According to revTPSS, Al19Co6 (No. 12) has a volumetric mass density of 4.07 g/cc and a Fermi-level density of states of 0.29 per eV per atom.
According to DFT (r2SCAN), Ag2PdSc (No. 139) has a volumetric mass density of 8.93 g/cc, a ΔE vs. competing phases of 2 meV per atom, an energy of cohesion of 3.93 eV per atom and a Fermi-level density of states of 0.41 per eV per atom.
According to DFT (r2SCAN), Gd3In (Pm-3m) has a volumetric mass density of 8.33 g/cc, a ΔE vs. competing phases of -17 meV per atom, an energy of cohesion of 3.99 eV per atom and a Fermi-level density of states of 0.74 per eV per atom.
According to DFT (r2SCAN), Co2TaB2 (No. 12) has a volumetric mass density of 10.65 g/cc, a ΔE vs. competing phases of 206 meV per atom, an energy of cohesion of 6.26 eV per atom and a Fermi-level density of states of 0.54 per eV per atom.
According to DFT (r2SCAN), AlRh5Mn6 (No. 65) has a volumetric mass density of 8.75 g/cc, a ΔE vs. competing phases of 38 meV per atom, an energy of cohesion of 4.69 eV per atom and a Fermi-level density of states of 0.44 per eV per atom.
According to DFT (r2SCAN), Al16FeTi16Hf15 (No. 164) has a volumetric mass density of 7.58 g/cc, a ΔE vs. competing phases of 45 meV per atom, an energy of cohesion of 5.17 eV per atom and a Fermi-level density of states of 0.79 per eV per atom.
At the DFT (r2SCAN) level, Sc4La4CO10 (No. 12) shows a volumetric mass density of 5.65 g/cc and an energy of cohesion of 6.89 eV per atom.
According to DFT (r2SCAN), NiScAsO (No. 129) has a volumetric mass density of 5.81 g/cc, a ΔE vs. competing phases of 149 meV per atom, an energy of cohesion of 5.45 eV per atom and a Fermi-level density of states of 0.51 per eV per atom.
According to r²SCAN+rVV10, TaCu3Te3S (No. 160) has a volumetric mass density of 6.70 g/cc, a ΔE vs. competing phases of 18 meV per atom and an energy of cohesion of 4.31 eV per atom.
According to DFT (PBEsol), GaPdSc (No. 62) has a volumetric mass density of 7.26 g/cc, a ΔE vs. competing phases of -43 meV per atom and a Fermi-level density of states of 0.48 per eV per atom.
In experiments on CoP (Pnma), the density is 6.24 g/cm³ (MnP type). At the r²SCAN+rVV10 level, CoP (cobalt monophosphide) (No. 62) shows a volumetric mass density of 6.65 g/cc, an energy of cohesion of 4.80 eV per atom and a Fermi-level density of states of 0.308 per eV per atom.
According to DFT (r2SCAN), Y5HfRh6 (Immm) has a volumetric mass density of 8.81 g/cc, a ΔE vs. competing phases of 10 meV per atom, an energy of cohesion of 5.84 eV per atom and a Fermi-level density of states of 0.52 per eV per atom.
At the DFT (r2SCAN) level, Ce3GeTe2 (No. 12) shows a volumetric mass density of 6.42 g/cc, a ΔE vs. competing phases of -22 meV per atom, an energy of cohesion of 4.93 eV per atom and a Fermi-level density of states of 0.49 per eV per atom.
At the DFT (r2SCAN) level, Ir2Rh (No. 71) shows a volumetric mass density of 19.24 g/cc, a ΔE vs. competing phases of -5 meV per atom, an energy of cohesion of 6.59 eV per atom and a Fermi-level density of states of 0.92 per eV per atom.
At the r²SCAN+U level, MoTaO5 (No. 15) shows a volumetric mass density of 6.98 g/cc and a ΔE vs. competing phases of 58 meV per atom.
At the DFT (r2SCAN) level, Fe5Ge (No. 12) shows a volumetric mass density of 8.15 g/cc, a ΔE vs. competing phases of -10 meV per atom, an energy of cohesion of 4.61 eV per atom and a Fermi-level density of states of 0.41 per eV per atom.
In experiments on InP (F-43m), the density is 4.787 g/cm³ (300 K) and the cohesive energy is 3.36 eV per atom (atomisation enthalpy). At the r²SCAN+rVV10 level, zinc-blende InP (F-43m) shows a volumetric mass density of 4.75 g/cc and an energy of cohesion of 3.45 eV per atom.
According to r²SCAN+rVV10, AuBi3Se2 (No. 139) (non-spin-polarized) has a volumetric mass density of 9.85 g/cc, an energy of cohesion of 2.98 eV per atom and a Fermi-level density of states of 0.467 per eV per atom.
At the DFT (r2SCAN) level, Sn2In2Sr (No. 164) shows a volumetric mass density of 5.81 g/cc, a ΔE vs. competing phases of 8 meV per atom, an energy of cohesion of 2.99 eV per atom and a Fermi-level density of states of 0.19 per eV per atom.
At the DFT (r2SCAN) level, Hg3Ca (No. 194) shows a volumetric mass density of 10.85 g/cc, a ΔE vs. competing phases of -26 meV per atom, an energy of cohesion of 1.30 eV per atom and a Fermi-level density of states of 0.41 per eV per atom.
At the DFT (r2SCAN) level, ZrCuSi (Pnma) shows a volumetric mass density of 6.56 g/cc, a ΔE vs. competing phases of -34 meV per atom, an energy of cohesion of 5.46 eV per atom and a Fermi-level density of states of 0.41 per eV per atom.
According to r²SCAN+rVV10, Sr2GaSnN (P21/m) has a volumetric mass density of 5.10 g/cc, a ΔE vs. competing phases of 80 meV per atom, an energy of cohesion of 3.76 eV per atom and a Fermi-level density of states of 0.10 per eV per atom.
At the DFT (r2SCAN) level, Bi2Ge2S5 (No. 164) shows a volumetric mass density of 5.57 g/cc, a ΔE vs. competing phases of 99 meV per atom and an energy of cohesion of 3.28 eV per atom.
According to DFT (r2SCAN), Co2CaSi3 (No. 63) has a volumetric mass density of 4.73 g/cc, a ΔE vs. competing phases of 9 meV per atom, an energy of cohesion of 4.76 eV per atom and a Fermi-level density of states of 0.31 per eV per atom.